- orthorhombic Zr5In (space group #65), (100) surface plane, 8.8 Å thick film: N12 near-Fermi-level density of states (DOS, window half-width ≈ 0.2 eV) 1.452 states/eV per atom
- trigonal Si5C3 (space group #156), neutral Si antisite on the C site (SiC) (site 2 of 3), 32-atom simulation cell, Si-rich chemical potentials: optB88-vdW (remark: doubtful: it includes the strain energy of another functional's geometry) formation energy E_f 2.45 eV
- tetragonal V7Rh (space group #139): PBEsol c33 357.6 GPa, c44 62.40 GPa, ν_VRH 0.341, isotropic aggregate VP 6.587 km s⁻¹, polycrystalline shear wave velocity 3.236 km s⁻¹, θD from the mean sound velocity 461.4 K
- orthorhombic molybdenum diphosphide (MoP2) (space group #36), Gd substitutional on Mo (GdMo), 1 in every 12 substituted: PBEsol near-Fermi-level density of states (DOS, window half-width ≈ 0.4 eV) 0.251 states/eV per atom, spin polarization P close to the Fermi level -1.98 %, net magnetic moment of the simulation cell (spin only) 7.082 μ_B, largest on-site spin moment 6.852 μ_B
- rhombohedral Fe5Co2 (space group #166), (0001) surface plane, 11.3 Å thick film: r2SCAN magnetic moment 2.49 μB/atom
- cubic dicalcium nitride hydride (Ca2NH) (space group #227), neutral interstitial H (H_i), supercell of 32 atoms: HSE06 calculated largest gap near EF 2.369 eV, calculated occupied-unoccupied gap 0.000 eV, net magnetic moment of the simulation cell (spin only) 1 μ_B, largest on-site spin moment 0.189 μ_B
- cubic Ti3Sn (space group #221), Mo substitutional on Sn (MoSn), 1 in every 8 substituted: PBEsol near-Fermi-level density of states (DOS, window half-width ≈ 0.4 eV) 1.324 states/eV per atom
- tetragonal TlAlPo2 (space group #140), (101) surface plane, 8.1 Å thick film: mTASK electron affinity χ 2.60 eV